product complex for the gas-phase protonolysis reaction WOCl3F + HCl → WOCl4 + HF, singlet
functional: ωB97X-D3(BJ)
S − S(separated reactants) at 298 K and 1 bar: -128.6 J/(mol K)
net Hirshfeld charge on the first reactant moiety: -0.06 e